First-principles data

intermetallic La$_4$CoRh [C2/m, #12] / DFT (r2SCAN) / rms Fermi velocity 3.73 ×10⁵ m/s / spin polarisation of current 9 %